{"formula": "arsenic triselenide (As₂Se₃)", "sg": "C2/m", "case": "sheet, 1L nanosheet", "xc": "DFT (LDA)", "ionization energy [eV]": 5.12}
{"formula": "InGaAlAs₃(010) surface", "sg": "Imm2", "case": "t_film = 10.4 Å", "xc": "r2SCAN+D3(BJ)", "electron affinity [eV]": 4.16}
{"formula": "R8 germanium", "case": "Mn_Ge (site 1 of 2), 6.25% Mn-doped, under +2.4% (0001) epitaxial strain", "xc": "DFT-PBE", "length of lattice vector a [angstrom]": 10.26, "c [angstrom]": 5.671, "average nearest-neighbor distance at the 4-coordinate dopant site [angstrom]": 2.550, "volume change per atom [%]": -3.661}
{"formula": "S-phase MgCuAl₂", "xc": "DFT (LDA)", "mean density of states in a window of roughly ±0.4 eV centred on E_F [states/eV per atom]": 0.256}